DFT results

formula, space group, theory, remark, enthalpy of formation [eV per atom]
Cu2ZrTe3, "C2/m, no. 12", r²SCAN, -, -0.61
YLu3W4N12, "C2, no. 5", r²SCAN, -, -1.21
Nb2CuAl3, "P6_3/mmc, no. 194", r²SCAN, -, -0.49
RhPt2Ga2, "P-3m1, no. 164", PBEsol, -, -0.54
Ga4AlP4As, "I-4m2, no. 119", r2SCAN+D3(BJ), doubtful: it includes the strain energy of another functional's geometry, -0.54
Ti2ZrCoRh2, "I4mm, no. 107", HSE06, doubtful: it includes the strain energy of another functional's geometry, -0.78
Ba4PBr5, "Immm, no. 71", optB88-vdW, doubtful: it includes the strain energy of another functional's geometry, -2.43
CsAuZnTe2, "Cmme, no. 67", HSE06, -, -0.72